DFT results

V_O near the a-Al2O3/1L-MoS2 interface, 1.5 Å into the amorphous Al2O3 from interface 1, total charge +2, reaction: H in the O vacancy + H on a nearby anion → the vacancy + H2 by HSE06+D3(BJ) (remark: one path at one site in one model; may include a change elsewhere in the stack; the products have a lower arrangement; not checked against measurements) -> activation energy for the reverse reaction, Ea,r 0.69 eV, ΔE_rxn 0.83 eV
unsaturated bond on a Ge atom bonded to three O atoms, close to the interface of GeO2 on Ge(001), 3.7 Å into the amorphous GeO2 from interface 2, total charge 0, reaction: Ge• + H2O → Ge-OH + H by r2SCAN (remark: one path at one site in one model; the released atom ends up bonded, not free; not checked against measurements) -> activation energy for the reverse reaction, Ea,r 1.56 eV